Calculated properties

compound, case, method, remark, result
As + Sr system (two neutral atoms in free space), "lowest electronic state found, head-on collision, by centre-of-mass energy", scalar-relativistic ωB97M-V, not checked against measurements, classical turning point at 1 eV 2.149 Å; classical turning point at 3 eV 1.979 Å; classical turning point at 10 eV 1.709 Å; classical turning point at 30 eV 1.423 Å; classical turning point at 100 eV 1.119 Å; classical turning point at 300 eV 0.850 Å
Ga vacancy near the interface of Al2O3 on GaN(0001), "0.8 Å into the GaN from interface 1, the Ga face, (0001), of GaN against Al2O3, at a site bonded to 3 N + 1 O", HSE06, one site in one model; this method missed its lab check, "14N isotropic hyperfine interaction at the main spin-bearing atom, charge state -2 36.8 MHz"